crystal; case; functional; remark; result
(101) surface of α-cristobalite SiO₂ with 4.9 Q³ silanols/nm²; band of the O-H stretch of hydrogen-bonded OH bonded to Si (one mode per cell) at the reacting site before the step Hf-O-H* + Ti(OMe)4 → Hf-O-Ti(OMe)3* + MeOH (earlier: HfCl4 binds at O-H and loses Cl as HCl, then H2O replaces the grafted group's Cl with OH, releasing HCl (three times)), computational cell 1.6 nm² in area; rev-vdW-DF2; -; avg. bond length (stretching bonds) 0.994 Å
bare β-Si3N4(0001); "band of the symmetric N-C stretch of CH3 bonded to N (mixed with the rock of CH3 bonded to N; Si-N stretch of N bonded to two C and Si; one mode per cell) at the reacting site after the step SiMe3(NMe2) → SiMe3* + NMe2*, 1.5 nm² cell"; PBEsol; the product may have lower forms; avg. bond length (stretching bonds) 1.447 Å
amorphous InGaZnO₄ with a surface OH density of 6.9 nm⁻²; band of the O-H stretch of OH bonded to Ga (one mode per cell) at the reacting site before the step O-SiH3* + H2O → O-SiH2(OH)* + H2 (earlier: SiH3(NiPr2) binds at O-H and loses NiPr2 as HNiPr2), computational cell 1.2 nm² in area; PBEsol; one small patch, and a learned potential made the glass; avg. bond length (stretching bonds) 0.972 Å
Si(100)-(2×1):H with one H bonded to each Si of every dimer; band of the Si-H stretch of SiH bonded to three Si (4 modes per cell) at the reacting site before the step Si-H* + Mo(NtBu)2(NMe2)2 → Si-Mo(NtBu)2(NMe2)* + HNMe2, computational cell 1.2 nm² in area; r²SCAN+rVV10; -; "avg. bond length (stretching bonds) 1.493 Å; longitudinal Cartesian force constant between the bonded atoms 16.1 eV/Å²"
Ru(0001), with a quarter layer of O in hcp hollows (2×2); band of the Ru-C stretch of CH3 bonded to Ru (one mode per cell) at the reacting site after the step InMe3 → InMe2* + Me*, 1.0 nm² cell; PBEsol; "another conformer than in r2SCAN+rVV10; the product may have lower forms"; avg. bond length (stretching bonds) 2.139 Å